First-principles data

r2SCAN meta-GGA run on Sb impurity at the Sigma 3 (112) symmetric tilt boundary about [1-10] in bcc Mo, Mo-site substitution at the site of greatest compression, GB area per solute 0.73 nm² (remark: this method missed its lab check) finished: energy change on moving the solute from a substitutional site in bulk Mo to the segregation site = -0.03 eV